Computed values

* diamond cubic Si (Fd-3m), Ru_i, charge +1, spin 1/2, about D2d symmetry, nucleus: Si with 4 Si at 2.36 Å, 6.11 Å from the atom with the most spin, mean of 8 alike: PBEsol on HSE06 geometries net spin within the atom's Voronoi cell 0.006 electrons
* m-HfO2, H_i, charge 0, spin 1/2, about C1 symmetry, nucleus: O with 4 Hf at 2.14 to 2.26 Å, 2.47 Å from the atom with the most spin: r²SCAN on HSE06 geometries (remark: this charge is never the stable one) net spin within the atom's Voronoi cell 0.024 electrons